SevenNet-0 (machine-learned potential) gives a neutral aluminum antisite on the hafnium site in YHfNi2Al4 in Amm2 (32 atoms per supercell, pure elements as reference) a formation energy of 0.64 eV.
PBEsol predicts that a neutral Rh vacancy (site 1 of 3) in Sr2Rh4Sn3Bi in P-4m2 (30-atom cell, from the pure elements) has a formation energy of 0.80 eV.